DFT results

HgZnAl6 (P4/mmm), +1.2% biaxial strain in the (110) plane
functional: r²SCAN
(110) out-of-plane strain: -1.025 %

TiNbSiGe (Pmmm), +2% uniaxial strain along [001]
functional: GGA-PBEsol
lattice parameter along the a axis: 3.535 angstrom
lattice parameter b: 4.577 angstrom
c-axis length: 7.685 angstrom
D$_{calc}$: 6.450 g/cm^3
mean NN distance: 2.592 angstrom
shortest Ge nearest-neighbour distance: 2.568 angstrom

pyrochlore Hg$_2$Nb$_2$O$_7$
functional: GGA-PBEsol
lowest zone-center optical phonon frequency (negative if imaginary): -96.77 1/cm

ScTa2Fe (P4/mmm)
functional: SevenNet-l3i5 (machine-learned potential)
C$_{44}$: 24.82 GPa
Poisson's ratio (Hill): 0.424
longitudinal sound velocity v$_l$ (polycrystalline): 4.002 km s⁻¹
transverse sound velocity v$_t$ of the polycrystalline aggregate: 1.454 km s⁻¹
Debye temperature derived from elastic moduli: 189.1 K

NiRu (P4/mmm)
functional: WC
average volume per atom: 12.0 Å3/atom

ordered Mg$_{0.5}$Cd$_{0.5}$GeP$_2$ (I$\bar{4}$), (001) plane strained biaxially by -2.4%
functional: GGA-PBEsol
average volume per atom: 21.6 Å3/atom

Zr10Al3P3 (P-62m)
functional: SevenNet-0 (machine-learned potential)
remark: without LO-TO splitting
top zone-centre optical mode: 305 1/cm

ordered Sn$_{0.625}$Ge$_{0.375}$O (Cm)
functional: PBE0@PBE
calculated band gap: 2.90 eV

TiTa$_4$VC$_4$ (C2/m), (001) plane strained biaxially by +2%
functional: LDA
average DOS within approximately ±0.2 eV of the Fermi level: 0.284 states/eV per atom

ordered Ta$_{0.5}$Nb$_{0.5}$Sb (P1), P1 ordered phase
functional: r2SCAN0
remark: doubtful: it includes the strain energy of another functional's geometry
relative energy E$_{rel}$ (reference: Pc ordering): 0.051 meV atom⁻¹

LuVN$_2$F$_2$ (P$\bar{4}$m2)
functional: GGA-PBE
calculated minimum vertical band gap: 0.527 eV

CdHgZn2Te4 (Cm)
functional: GGA-PBE
hole eff. mass (directional harmonic avg.): 0.110 m_0